DFT results

formula, symmetry, functional, result
CaBiS2F, P4/nmm, r2SCAN+rVV10, volume 21.2 Å³ per atom
C7H7NO5S, P-1, r2SCAN+rVV10 shifted to the HSE06 gap, refractive index at 589 nm (at 22° from a) 1.53; refractive index at 589 nm (at 33° from b) 1.92; refractive index at 589 nm (at 25° from c) 1.94